Computed values

When Yb₂(C₃H₂O₆)₃·6H₂O (space group R32, No. 155) is calculated with r²SCAN+rVV10, the sizes of spin moments (with spin-orbit coupling, Yb) is 0.88 μB and the net spin moment (with spin-orbit coupling) is 1.83 μB per formula unit.